MoSSe (P6̄m2, hexagonal), neutral Mo antisite on the Se site, 24-atom host supercell
functional: rev-vdW-DF2
remark: doubtful
cell spin magnetic moment: 2.002 μB
max. atomic spin moment ms: 1.482 μB